DFT results

1. a single Co adatom on Ru(0001) under 3% of biaxial compression: RPBE (remark: the same calculation in r2SCAN+rVV10 missed its lab check on metal adatoms) adatom binding energy relative to the free atom (negative = bound) -3.418 eV
2. lone W adatom on an Al-doped W(110) surface (1/4 of top-layer sites substituted): RPBE (remark: the same calculation in r2SCAN+rVV10 missed its lab check on metal adatoms; the added element's arrangement is assumed) adatom binding energy relative to the free atom (negative = bound) -6.143 eV
3. single Ru adatom on Ta(110) with 0.25 ML Zn substituted into the top layer: r²SCAN+rVV10 (remark: this method missed its lab check on metal adatoms; the added element's arrangement is assumed) adatom binding energy relative to the free atom (negative = bound) -6.662 eV
4. Ir_1 on Cu(100): r²SCAN+rVV10 (remark: this method missed its lab check on metal adatoms) adatom binding energy relative to the free atom (negative = bound) -5.024 eV
5. lone Ir adatom on an Ti-doped Ir(111) surface (1/4 of top-layer sites substituted): RPBE (remark: the same calculation in r2SCAN+rVV10 missed its lab check on metal adatoms; the added element's arrangement is assumed) adatom binding energy relative to the free atom (negative = bound) -5.342 eV
6. isolated Ru adatom on a pseudomorphic W monolayer on Mo(110): r²SCAN+rVV10 (remark: this method missed its lab check on metal adatoms; the added element's arrangement is assumed) adatom binding energy relative to the free atom (negative = bound) -6.668 eV
7. single Mo adatom on clean TiN(100): r²SCAN+rVV10 (remark: this method missed its lab check on metal adatoms; the program warned about an electronic state; functionals disagree on its spin) adatom binding energy relative to the free atom (negative = bound) -1.993 eV
8. isolated Ti atom on a single MoS2 layer: HSE06+D3(BJ)//r²SCAN+rVV10 (remark: the same calculation in r2SCAN+rVV10 missed its lab check on metal adatoms; the adatom is metastable, as it's lower once it enters or rearranges the surface; functionals disagree on its spin) adatom binding energy relative to the free atom (negative = bound) -2.356 eV